Computed values

formula & space group & case & functional & result \\
\hline
Ru (ruthenium) & P63/mmc, hexagonal & ordered alloy formed by replacing 1 out of every 16 Ru atoms with Ge, cell formula Ru15Ge, SG P-6m2, charge 0 & PBEsol & mean lattice constant a (of the host's cell) 2.696 Å; mean lattice constant c (of the host's cell) 4.254 Å \\
Cu (copper) & Fm-3m, cubic & ordered alloy formed by replacing 1 out of every 16 Cu atoms with Ca, Cu15Ca, neutral, Im-3m symmetry & r2SCAN & mean lattice constant a (of the host's cell) 3.671 Å \\
Mo (molybdenum) & Im-3m, cubic & ordered alloy formed by replacing 1 out of every 16 Mo atoms with Ca, uncharged Mo15Ca ordered cell, symmetry Pm-3m & RPBE & mean lattice constant a (of the host's cell) 3.201 Å \\